DFT results

crystal, symmetry, case, functional, result
monoclinic calcium metavanadate, C2/m, "(010)-oriented surface, 7.3-Å-thick slab", GGA-PBE, mean distance to the closest neighbouring atom 1.764 angstrom; slab thickness between the outermost nuclei 6.060 angstrom; minimum interatomic distance 1.645 angstrom
tetragonal HfNbC2, P4/mmm, "(110)-oriented surface, 9.1-Å-thick slab", GGA-PBE, mean distance to the closest neighbouring atom 2.204 angstrom; slab thickness between the outermost nuclei 6.884 angstrom; minimum interatomic distance 2.069 angstrom
CsAuBr3 perovskite, I4/mmm, "(100) surface, 7.9 Å film", GGA-PBE, mean distance to the closest neighbouring atom 2.744 angstrom; slab thickness between the outermost nuclei 7.206 angstrom; minimum interatomic distance 2.426 angstrom
trigonal Co2AlSi2, P-3m1, "(11-20)-oriented surface, 3.9-Å-thick slab", GGA-PBEsol, mean distance to the closest neighbouring atom 2.304 angstrom; slab thickness between the outermost nuclei 2.273 angstrom; minimum interatomic distance 2.274 angstrom
ScGaO3, C2/m, "(100) surface, 12.7 Å film", GGA-PBE, mean distance to the closest neighbouring atom 1.904 angstrom; slab thickness between the outermost nuclei 10.51 angstrom; minimum interatomic distance 1.843 angstrom
scandium monosulfide, -, "(110)-oriented film, thickness ~9 Å, La replacing the outermost Sc atoms", GGA-PBEsol, mean distance to the closest neighbouring atom 2.571 angstrom; thickness between the outermost atoms 8.133 angstrom; nearest-neighbour separation between a substitutional atom and the host film 2.617 angstrom
rhombohedral InBP2, R3m, "(11-20)-oriented surface, 5.4-Å-thick slab", GGA-PBEsol, mean distance to the closest neighbouring atom 2.072 angstrom; slab thickness between the outermost nuclei 4.341 angstrom; minimum interatomic distance 1.903 angstrom
Pt2SSe3, Cm, "(010) surface, 3.7 Å film", GGA-PBEsol, mean distance to the closest neighbouring atom 2.273 angstrom; slab thickness between the outermost nuclei 2.815 angstrom; minimum interatomic distance 2.212 angstrom
monoclinic CoNiGeSi, P2_1, "(100)-oriented surface, 4.6-Å-thick slab", GGA-PBE, mean distance to the closest neighbouring atom 2.359 angstrom; slab thickness between the outermost nuclei 3.138 angstrom; minimum interatomic distance 2.300 angstrom
orthorhombic SiCO4, C222_1, "(110)-oriented surface, 4.4-Å-thick slab", GGA-PBEsol, mean distance to the closest neighbouring atom 1.434 angstrom; slab thickness between the outermost nuclei 2.249 angstrom; minimum interatomic distance 1.370 angstrom
monoclinic ordered MnSi0.5Ge0.5, P2_1, "(001)-oriented surface, 13.8-Å-thick slab", GGA-PBE, mean distance to the closest neighbouring atom 2.343 angstrom; slab thickness between the outermost nuclei 13.19 angstrom; minimum interatomic distance 2.280 angstrom
monoclinic ScSb3SeTe5, Cm, "freestanding sheet, N = 2 layers", PBE+D3(BJ), mean distance to the closest neighbouring atom 2.864 angstrom; thickness between the outermost atoms 17.52 angstrom; average layer-to-layer distance 10.02 angstrom